compound & space group & system & functional & remark & result \\
\hline
hexagonal TaN & P-6m2 & solute Mn atoms, rich limits set by the pure elements or spontaneous vacancies, ignoring other compounds & optB86b-vdW on r2SCAN geometries & the same calculation in r2SCAN missed its lab check & equilibrium activation energy of diffusion by N vacancies, from its most stable site (Ta-rich) 8.28 eV; equilibrium activation energy of diffusion by N vacancies, from its most stable site (N-rich) 16.28 eV \\
cubic TiN & Fm-3m & solute In atoms, rich limits set by the pure elements or spontaneous vacancies, ignoring other compounds & optB86b-vdW on r2SCAN geometries & the same calculation in r2SCAN missed its lab check; this route is in doubt & equilibrium activation energy of diffusion by N vacancies, from its most stable site (Ti-rich) 5.93 eV; equilibrium activation energy of diffusion by N vacancies, from its most stable site (N-rich) 13.47 eV \\